{"compound": "Pd4ZnIn3", "space_group": "P4/mmm", "method": "r²SCAN", "reflectance (450 nm) [%]": 39, "reflectance (550 nm) [%]": 41, "reflectance (633 nm) [%]": 68, "reflectance (650 nm) [%]": 74}
{"compound": "Sr2Au3AlSn4", "space_group": "P-4m2", "method": "r²SCAN", "states at Fermi level with spin-orbit coupling [per eV per atom]": 0.24}
{"compound": "Co3TeO6", "space_group": "R3", "method": "r2SCAN+U", "distance to the next valence band of its spin [eV]": 0.00}
{"compound": "Ca4SmO(BO3)3", "space_group": "Cm", "method": "r²SCAN", "hole mass (along b) [m_e]": 2.1, "hole mass (at 17° from [101]) [m_e]": 2.6, "hole mass (at 26° from [10−1]) [m_e]": 12}
{"compound": "CaAg5", "space_group": "P6/mmm", "method": "r²SCAN", "shear modulus [GPa]": 28.6, "Young's modulus [GPa]": 76.4, "Poisson ratio": 0.33, "density [g/cm³]": 7.72, "hydrostatic bulk modulus [GPa]": 75.9, "universal anisotropy index": 0.10}
{"compound": "La5Sn2Bi", "space_group": "I4/mcm", "method": "r²SCAN", "electrons per atom (filled shells, Sn 5p)": 2.8, "band centre from the Fermi level (filled shells, Sn 5p) [eV]": -1.71, "electrons per atom (filled shells, Bi 6s)": 1.6, "band centre from the Fermi level (filled shells, Bi 6s) [eV]": -10.86, "electrons per atom (filled shells, Bi 6p)": 3.7, "band centre from the Fermi level (filled shells, Bi 6p) [eV]": -2.46}
{"compound": "C10H12Br4CuN2", "space_group": "C2/c", "method": "r2SCAN+rVV10 shifted to the HSE06 gap", "refractive index at 589 nm (at 42° from c)": 1.81, "refractive index at 589 nm (along b)": 1.97, "refractive index at 589 nm (at 35° from a)": 1.99}
{"compound": "α-CuMoO4", "method": "r²SCAN", "mean electron effective mass [electron masses]": 11.00}
{"compound": "RbCuNpS3", "space_group": "Cmcm", "method": "r²SCAN", "magnetisation [T]": 0.23}
{"compound": "FeTi5N6", "space_group": "C2/m", "method": "r²SCAN", "remark": "metallic, and in good metals electrons carry most of the heat", "bulk over shear modulus": 1.56, "longitudinal sound speed [km/s]": 9.76, "transverse sound speed [km/s]": 5.74, "mean sound speed [km/s]": 6.36, "Debye temperature [K]": 895, "minimum lattice thermal conductivity [W/(m K)]": 2.6}
{"compound": "CaNiAl6", "space_group": "P4/mmm", "method": "r²SCAN", "electrons per atom (filled shells, Ni 3d)": 8.9, "band centre from the Fermi level (filled shells, Ni 3d) [eV]": -2.38, "electrons per atom (filled shells, Al 3p)": 2.3, "band centre from the Fermi level (filled shells, Al 3p) [eV]": -3.23}
{"compound": "C7H4ClFO", "space_group": "P2_1/c", "method": "r2SCAN+rVV10", "distance to the next valence band [eV]": 0.00}
{"compound": "Rb2CaCrCl6", "space_group": "I4/mmm", "method": "r2SCAN+U+rVV10 shifted to the HSE06 gap", "refractive index at long wavelengths": 1.66, "electronic permittivity": 2.74, "refractive index at 589 nm": 1.68, "birefringence at long wavelengths": 0.019, "birefringence at 589 nm": 0.022, "Abbe number": 44}
{"compound": "NbNiRuGa", "space_group": "I-4m2", "method": "r²SCAN", "interband ε2 (0.5 eV)": 48, "interband ε2 (0.75 eV)": 44, "interband ε2 (1 eV)": 28, "interband ε2 (1.25 eV)": 32, "interband ε2 (1.5 eV)": 37, "interband ε2 (2 eV)": 33}
{"compound": "Ac2AuO2", "space_group": "I4/mmm", "method": "r²SCAN", "interband ε2 (3 eV)": 0.75, "interband ε2 (5 eV)": 5.3}
{"compound": "Pt2AuGe4", "space_group": "C2/m", "method": "r²SCAN", "states at the Fermi level [per eV per atom]": 0.29}
{"compound": "Hf(SeO3)2", "space_group": "P2_1/c", "method": "r²SCAN", "electron density of states mass [m_e]": 1.2, "effective density of conduction states at 300 K [per cm³]": 3.2e+19, "distance to the next conduction band [eV]": 0.53, "hole mass [m_e]": 2.7, "hole density of states mass [m_e]": 3.6, "effective density of valence states at 300 K [per cm³]": 1.7e+20}
{"compound": "La8PtAu2", "space_group": "C2/m", "method": "r²SCAN", "resistivity times mean free path along worst axis [×10⁻¹⁶ Ω m²]": 34.4}
{"compound": "Ni2Mn3O8", "space_group": "Pmn21", "method": "r2SCAN+U", "mean Bader basin volume (Ni) [Å³]": 9.7, "mean Bader basin volume (Mn) [Å³]": 6.6, "mean Bader basin volume (O) [Å³]": 11.3}
{"compound": "InSbSe", "space_group": "Cm", "method": "r2SCAN+rVV10", "theoretical least direct gap with spin-orbit coupling [eV]": 0.94}
{"compound": "RuPd2Pt", "space_group": "P4mm", "method": "r²SCAN", "volume [Å³ per atom]": 14.6}
{"compound": "Cu2Cr2O7", "space_group": "C2/c", "method": "r2SCAN+U", "mean Bader charge (Cu) [e]": 1.25, "mean Bader charge (Cr) [e]": 2.14, "mean Bader charge (O) [e]": -0.97}
{"compound": "Mn2AlC", "space_group": "R3m", "method": "r²SCAN", "mean Bader basin volume (Mn) [Å³]": 11.3, "mean Bader basin volume (Al) [Å³]": 13.3, "mean Bader basin volume (C) [Å³]": 9.1}
{"compound": "URuAsO", "space_group": "P4/nmm", "method": "r²SCAN", "nearest neighbours (U–O) [Å]": 2.37, "nearest neighbours (Ru–As) [Å]": 2.42}